Within DFT (PBE), Li2TaNbS6 (R3) is found to have a V/N of 19.5 Å3/atom.

NbSeTe (P6_3mc) was studied in rev-vdW-DF2, where its V/N equals 24.5 Å3/atom.

Hf2ZrSe3Te3 (Cm) was studied in DFT-LDA (remark: doubtful: it includes the strain energy of another functional's geometry), where its heat of formation equals -1.07 eV per atom.

Ti3Sn3N8 (P-6) was studied in r2SCAN+rVV10, where its calculated widest gap in the density of states around EF equals 1.994 eV and its calculated energy gap between occupied and unoccupied states equals 1.994 eV.